Compound; Symmetry; System; Theory; Strain perpendicular to the (0001) plane [%]
GaAlO3; R-3; +1.6% biaxial strain in the (0001) plane; DFT-PBE; -0.909